We ran PBEsol + dilute-defect thermodynamics on a missing Al atom in Al3Ti in No. 139 (site of multiplicity 2 and symmetry 4/mmm, D022 structure) (remark: the same calculation in r2SCAN missed its lab check on diffusion in compounds) and found that its effective (Arrhenius) formation energy at 300 °C (stoichiometric crystal) is 2.37 eV, its effective (Arrhenius) formation energy at 300 °C (0.2 at.% excess Al) is 2.69 eV and its effective (Arrhenius) formation energy at 300 °C (0.2 at.% excess Ti) is 2.05 eV. When the reaction O-GaEt2* + H2O → O-GaEt(OH)* + C2H6 (co-reactant's ligand exchange; following O-H* + GaEt3 → O-GaEt2* + C2H6; the grafted Ga is bonded to one O and one OH of the surface) on SiO2(101) surface (α-cristobalite) bearing 4.9 OH/nm² as single silanols (1.63 nm² cell) is calculated with transition-state theory on RPBE//r2SCAN+rVV10 (remark: r2SCAN+rVV10 missed its lab check on barriers), the log10 of the rate constant of crossing the barrier in s⁻¹ (from the adsorbed state, 300 °C) is 2.4 and the log10 of the rate constant of crossing the barrier in s⁻¹ (from the adsorbed state, 400 °C) is 3.7. We ran rev-vdW-DF2 on subsurface sulfur occupying an interstitial position in Ir(111) (1.7 S atoms/nm², most stable site up to 2.15 Å deep) (remark: metastable, as a structure with a displaced host atom lies lower) and found that its largest displacement of a host atom is 1.17 Å and its strain energy of the host lattice is 4.82 eV. When the reaction Si(CH3)(OC(CF3)(CHC(CF3)(O)))* → hfac* + SiCH3* on Ru(0001) (hfac: hexafluoroacetylacetonate) is calculated with optB88-vdW//rev-vdW-DF2 (remark: not checked against measurements), the reaction energy (each species adsorbed separately) is 0.02 eV. When Cl migration by the interstitial mechanism in 4H-SiC in P63mc (path: the lowest for long-range travel within one plane, charge -1) is calculated with DFT-PBEsol (remark: a rival form or path lies close; not checked against measurements), the migration volume (positive if pressure raises the barrier) is 1.3 Å³, the slope of the migration barrier with tensile biaxial strain in the (001) plane is -8 meV/%, the slope of the migration barrier with tensile strain under uniaxial stress along [100] (minimum over orientations) is -21 meV/% and the slope of the migration barrier with tensile strain under uniaxial stress along [100] (maximum over orientations) is 32 meV/%. We ran r2SCAN-D4//ωB97X-D3(BJ) on the gas-phase ion-pair formation e⁻ + ZrCp(NH2)3 → ZrCp(NH2)2⁺ + NH2⁻ + e⁻ (remark: not checked against measurements) and found that its thermochemical threshold energy at 0 K is 8.92 eV. We ran CCSD(T)//ωB97X-D3(BJ) on the gas-phase dissociative ionization e⁻ + FeMe2 → FeMe + CH3⁺ + 2 e⁻ (remark: not checked against measurements; spin-contaminated) and found that its thermochemical threshold energy at 0 K is 12.56 eV. We ran binary-encounter-Bethe (BEB) theory on Hartree-Fock orbitals with an ωB97M-V threshold on gaseous TeOCl2 (name: dichlorooxotellurium) (remark: not checked against measurements) and found that its peak total electron-impact ionization cross section is 11.1 Å² and its electron energy at the peak of the ionization cross section is 75 eV. When the gas-phase reaction Rh(EtCp)(CO)2 → Rh(EtCp)(CO) + CO is calculated with rev-vdW-DF2//PBE0-D3(BJ) (remark: not checked against measurements; a ground state's spin is unsure), the reaction enthalpy at 298 K is 240.0 kJ/mol. We ran PBEsol on HSE06 geometries on P replacing O in α-Al2O3 (charge 0, spin 1/2, about C2 symmetry) and found that its net spin on all the Al atoms is 0.11 electrons, its net spin on all the O atoms is 0.30 electrons and its net spin on all the P atoms is 0.59 electrons. We ran hybrid DFT (HSE06) on interstitial H near the Si4O5N2/Si(001) interface (0.9 Å into the Si from interface 2, bonded to 1 N at charge +1, bonded to 1 Si at charge -1, Fermi level at the VBM of Si, against H2 molecules) (remark: one site in one model; not checked against measurements) and found that its formation energy (charge +1) is 0.08 eV and its formation energy (charge 0) is 1.42 eV. We ran r2SCAN+rVV10 on a slab model of the orthorhombic Pca21 HfO2 (101) surface (free-standing, 8 cation layers) (polar axis c, at +1.5% biaxial strain, with 1 × (OH⁻ added on the positive face and H⁺ added on the negative face) per 37 Å² cell) (remark: not checked against measurements) and found that its change from the bulk in the spacing between cation layers 7 and 8 (counted from the polarization's positive face) is -12.0 %.